otherwise H-covered Si(110), reaction SiHCl3(g) → SiCl3* + H* (dissociative adsorption) at two top atoms that surface each other across a trough (bare Si and bare Si), 1.25 nm² cell | r²SCAN+rVV10 | TS distance between the two Si atoms that become bonded 3.45 Å | TS distance between the H and Si atoms that become bonded 1.95 Å | d(Si–H) at the TS (bond cleaved) 1.58 Å | lower bound on the magnitude of the imaginary frequency at the transition state 620 cm^-1